| Compound | Symmetry | Case | Method | Remark | Result |
|---|---|---|---|---|---|
| trigonal ZrSn2O6 | P-31m, no. 162 | hole transport | HSE06 + spin-orbit coupling | - | largest ratio of power factor to scattering time at 300 K 29 ×10¹⁰ W/(m K² s); largest ratio of power factor to scattering time at 600 K 50 ×10¹⁰ W/(m K² s); largest ratio of power factor to scattering time at 900 K 55 ×10¹⁰ W/(m K² s) |
| BaNbF7 | P21/m | electrons | r²SCAN + spin-orbit coupling | The electrons are so heavy that they may hop rather than move in bands, which the calculation assumes | largest ratio of power factor to scattering time at 300 K 4.2 ×10¹⁰ W/(m K² s); largest ratio of power factor to scattering time at 600 K 2.8 ×10¹⁰ W/(m K² s); largest ratio of power factor to scattering time at 900 K 2.0 ×10¹⁰ W/(m K² s) |
| double perovskite strontium magnesium tungstate | I4/m, no. 87 | negative charge carriers (e⁻) | r²SCAN + spin-orbit coupling | - | largest ratio of power factor to scattering time at 300 K 25 ×10¹⁰ W/(m K² s); largest ratio of power factor to scattering time at 600 K 47 ×10¹⁰ W/(m K² s); largest ratio of power factor to scattering time at 900 K 53 ×10¹⁰ W/(m K² s) |
| trigonal Li3LaBi2 | P-3m1, no. 164 | negative charge carriers (e⁻) | r²SCAN + spin-orbit coupling | The undoped crystal's own electrons and holes change the coefficient by 10 μV/K or more up to 10¹⁹ per cm³ at 300 K, up to 10²⁰ at 600 K and up to 10²⁰ at 900 K, and the second set's often at heavier doping and lower temperature too. Those values hang on the overlap, and on giving electrons and holes the same relaxation time. r2SCAN can close a real gap. HSE06 gives these bands no gap | largest ratio of power factor to scattering time at 300 K 11 ×10¹⁰ W/(m K² s); largest ratio of power factor to scattering time at 600 K 35 ×10¹⁰ W/(m K² s); largest ratio of power factor to scattering time at 900 K 61 ×10¹⁰ W/(m K² s) |
| double perovskite La2MgPtO6 | - | negative charge carriers (e⁻) | HSE06 + spin-orbit coupling | - | largest ratio of power factor to scattering time at 300 K 15 ×10¹⁰ W/(m K² s); largest ratio of power factor to scattering time at 600 K 30 ×10¹⁰ W/(m K² s); largest ratio of power factor to scattering time at 900 K 35 ×10¹⁰ W/(m K² s) |
| tetragonal CaBi2O6 | P42/mnm, no. 136 | negative charge carriers (e⁻) | HSE06 + spin-orbit coupling | - | largest ratio of power factor to scattering time at 300 K 2.1 ×10¹⁰ W/(m K² s); largest ratio of power factor to scattering time at 600 K 5.8 ×10¹⁰ W/(m K² s); largest ratio of power factor to scattering time at 900 K 11 ×10¹⁰ W/(m K² s) |
| monoclinic Ca3Ga2P4 | C2/c, no. 15 | negative charge carriers (e⁻) | r²SCAN + spin-orbit coupling | - | largest ratio of power factor to scattering time at 300 K 24 ×10¹⁰ W/(m K² s); largest ratio of power factor to scattering time at 600 K 42 ×10¹⁰ W/(m K² s); largest ratio of power factor to scattering time at 900 K 54 ×10¹⁰ W/(m K² s) |
| spinel cadmium indate | Fd-3m, no. 227 | negative charge carriers (e⁻) | r²SCAN + spin-orbit coupling | - | largest ratio of power factor to scattering time at 300 K 1.8 ×10¹⁰ W/(m K² s); largest ratio of power factor to scattering time at 600 K 5.0 ×10¹⁰ W/(m K² s); largest ratio of power factor to scattering time at 900 K 9.1 ×10¹⁰ W/(m K² s) |
| trigonal Na2PtC2 | P-3m1, no. 164 | hole transport | r²SCAN + spin-orbit coupling | The undoped crystal's own electrons and holes change the coefficient by 10 μV/K or more up to 10¹⁹ per cm³ at 300 K, up to 10²⁰ at 600 K and up to 10²⁰ at 900 K, and the second set's often at heavier doping and lower temperature too. Those values, of which some even have their sign reversed, hang on the gap, and on giving electrons and holes the same relaxation time. r2SCAN usually makes a gap too narrow. HSE06 gives these bands a gap of 0.62 eV | largest ratio of power factor to scattering time at 300 K 50 ×10¹⁰ W/(m K² s); largest ratio of power factor to scattering time at 600 K 100 ×10¹⁰ W/(m K² s); largest ratio of power factor to scattering time at 900 K 130 ×10¹⁰ W/(m K² s) |
| triclinic BaSbSe2F | P-1, no. 2 | negative charge carriers (e⁻) | HSE06 + spin-orbit coupling | - | largest ratio of power factor to scattering time at 300 K 7.7 ×10¹⁰ W/(m K² s); largest ratio of power factor to scattering time at 600 K 25 ×10¹⁰ W/(m K² s); largest ratio of power factor to scattering time at 900 K 46 ×10¹⁰ W/(m K² s) |
| rhombohedral Sc3O3(PO4) | R3m, no. 160 | hole transport | HSE06 + spin-orbit coupling | - | largest ratio of power factor to scattering time at 300 K 20 ×10¹⁰ W/(m K² s); largest ratio of power factor to scattering time at 600 K 32 ×10¹⁰ W/(m K² s); largest ratio of power factor to scattering time at 900 K 31 ×10¹⁰ W/(m K² s) |
| orthorhombic Ca2ZnP2 | Cmc21, no. 36 | hole transport | r²SCAN + spin-orbit coupling | - | maximum power factor per unit relaxation time (PF/τ) for Seebeck magnitudes ≥ 100 μV/K at 300 K 5.8 ×10¹⁰ W/(m K² s) |